Simulation summary

rSCAN run on tetragonal Fe6Co4PtNi (P4mm) finished: density of states within about 0.4 eV of the Fermi level = 0.607 states/eV per atom, spin polarisation near the Fermi level = -58.04 %, largest spin moment on one atom = 3.213 μB
r2SCAN+D3(BJ) run on triclinic TiZrSeTe3 (P1) finished: density of states within about 0.4 eV of the Fermi level = 0.325 states/eV per atom
DFT-r2SCAN run on trigonal Si5C (P-3m1), neutral vacant C site, periodic cell with 36 atoms finished: density of states within about 0.4 eV of the Fermi level = 0.140 states/eV per atom
DFT-HSE06 run on monoclinic HfCr3 (C2/m), Sc replacing Hf (16-fold site), substitution level 1/9 finished: density of states within about 0.4 eV of the Fermi level = 0.490 states/eV per atom